Simulation summary

Within r2SCAN+rVV10, a surface Al atom (bonded to 3 N, and to N of the adsorbate; level with the adsorbate-free surface's top heavy atom) beside reacted SiH3(NiPr2) (split into C6H16NSi (on Al and N) and H (on Al)) on bare AlN(10-10) (coverage 1.08 per nm²) (remark: other products may be lower) is found to have a shortest Al-N bond distance of 1.79 Å, a max. Al-N bond distance of 1.89 Å and an Al–N bond length to the adsorbate of 2.09 Å.